First-principles data

Crystal; Symmetry; Case; Functional; Remark; Result
tetragonal RhCu₃ intermetallic; I4/mmm; (1 0 0)-oriented surface, 7.3 Å thick film; r2SCAN+SOC; -; DOS near E_F (about ±0.2 eV) 0.724 states/eV per atom
orthorhombic tungsten molybdenum vanadium oxide (W₂MoVO₈); Cmmm; (0 1 0)-oriented surface, 3.4 Å thick film; PBEsol; -; electron work function 4.92 eV
orthorhombic Ag₄Sr₂SbAs₃; C222; Sn on the As site (8-fold site), 1/9 substitution; LDA; doubtful: it includes the strain energy of another functional's geometry; energy of substitution 0.06 eV
alpha-YSF; P4/nmm; (100) surface, 3.7 Å film; HSE06+BSE; -; "exciton binding energy (lowest direct state) 2.321 eV; energy of the first bright exciton 2.152 eV"